Computed values

1. Zn4AuPd3La2 [P-4m2]: r²SCAN DOS(EF) 0.55 per eV per atom
2. Ga2Pt2PdLa [Cmmm]: r²SCAN DOS(EF) 0.38 per eV per atom
3. Sn4Zn4La3 [C2/m]: r²SCAN DOS(EF) 0.31 per eV per atom
4. Ni6MgLa12 [Im-3]: r²SCAN DOS(EF) 0.97 per eV per atom